PBEsol gives Fr2Na3ICl4 in Cm a mean I–neighbor distance (2 nearest neighbors) of 2.974 Å and a mean Cl–neighbor distance (2 nearest neighbors) of 2.830 Å. HSE06+D3 gives YClI2 in C2/m a mean I–neighbor distance (2 nearest neighbors) of 3.024 Å.